r2SCANh predicts that pyrite-type GeN₂ has an onset energy of strong light absorption (abs. coeff. 10/μm) of 4.746 eV, an optical reflectivity at a wavelength of 589 nm of 18.34 %, a refractive index at a wavelength of 589 nm of 2.498, an extinction coefficient κ (λ = 589 nm) of 0.000, a refractive index at a wavelength of 193 nm of 3.247 and an extinction coefficient κ (λ = 193 nm) of 0.537. MACE-MPA-0 (machine-learned potential) predicts that Sc₄PdAu₂Ga (R3̄m, no. 166) has a formation energy of -0.8 eV atom⁻¹.